Simulation summary

Calculations on the (100) surface of AgBaGaGe2 in I-4m2, No. 119 (d_slab = 4.6 Å) with TM (remark: doubtful: it includes the strain energy of another functional's geometry) yield a surface energy of 0.9 J/m2. Calculations on the (11-20) surface of NaZrS2 in R-3m (5.4 Å film) with TM (remark: doubtful: it includes the strain energy of another functional's geometry) yield a surface energy of 0.9 J/m2.